Computed values

## amorphous In-Ga-Zn oxide (In:Ga:Zn = 1:3:6), defect-free
HSE06 on r2SCAN geometries results
remark: such values missed their lab check; a learned potential made the glass
mean size of the quadrupole coupling C_Q of ¹⁷O (mean over 4 quenched samples): 3.68 MHz
mean size of the quadrupole coupling C_Q of ¹⁷O (lowest of 4 quenched samples): 3.38 MHz
mean size of the quadrupole coupling C_Q of ¹⁷O (highest of 4 quenched samples): 3.93 MHz
scatter (1σ) of the mean size of the quadrupole coupling C_Q of ¹⁷O (over 4 quenched samples): 0.24 MHz
mean size of the quadrupole coupling C_Q of ⁶⁷Zn (mean over 4 quenched samples): 23.4 MHz
mean size of the quadrupole coupling C_Q of ⁶⁷Zn (lowest of 4 quenched samples): 22.2 MHz

## gas-phase dissociation GeCl4(NHMe2) → GeCl4 + HNMe2
PBE0-D3(BJ)//ωB97X-D3(BJ) results
remark: not checked against measurements
bond dissociation energy at 0 K: 0.34 eV